formula  symmetry  system  theory  remark  result
MgZrGa6  P4/mmm  neutral Mg vacancy, 32-atom cell, from the pure elements  r2SCAN+SOC  doubtful  ΔE_f 0.15 eV
Al3Ga5P4As4  P-1  -  DFT (PBEsol)  -  DOS within ~0.4 eV of E_F 0.352 states/eV per atom; highest zone-center phonon frequency of the computed cell 321.4 1/cm
Sc3Se2S2  C2/m, #12  (001) slab, 6.4 Å film  DFT (r2SCAN)  -  average nearest-neighbour interatomic distance 2.573 Å; film thickness t from the outermost nuclear positions 4.855 Å; minimum atomic pair distance r_min 2.539 Å
K2NbCl2Br4  C2/m  (110) surface, 11.7 Å film  PBEsol+DMFT  -  max. long-lived d moment (PM state) 0.942 Bohr magnetons; largest instantaneous d-shell magnetic moment 1.638 Bohr magnetons